With r²SCAN+SOC, we obtain for GaIn$_4$As$_4$N [Imm2] (remark: doubtful: it includes the strain energy of another functional's geometry) a ΔH$_f$ of -0.2 eV/atom.
Calculations on MgAs$_2$ [I4$_1$22] with HLE17 yield a hole eff. mass (directional harmonic avg.) of 0.461 m₀.